Computed values

When an O atom (bonded to 2 Ga and 1 Zn; 2.74 Å from the defect) at an O vacancy holding two H (charge +2; as one H on metal and a hydroxyl; the missing O was bonded to 2 Ga and 1 Zn; nearest metals Ga at 1.8 Å, Zn at 1.9 Å, Ga at 2.4 Å, In at 2.8 Å and Zn at 3.6 Å) in amorphous phase of InGaZnO4 (270 K/ps quench) is calculated with r2SCAN meta-GGA (remark: such values missed their lab check; a learned potential made the glass; includes a lasting rearrangement of the glass), the quadrupole coupling C_Q of ¹⁷O is -5.17 MHz and the field-gradient asymmetry η is 0.70.